DFT results

formula	symmetry	case	method	shortest Mo–Mo distance [Å]
orthorhombic Rh7MoNb8	Cmmm, no. 65	far pair	GGA-PBEsol	4.106